First-principles data

DFT (r2SCAN) predicts that a neutral Co-on-Ga antisite (site 3 of 3) in Fe3Co2Ga3 (R3m) (48-atom cell) has a maximum local spin moment of 2.929 μ_B. DFT (r2SCAN) gives tantalum-site ruthenium (Ru_Ta) in gamma-Ba4O9Ta2 (P63/m) (1-in-4 replacement) (remark: doubtful) a maximum local spin moment of 1.646 μ_B.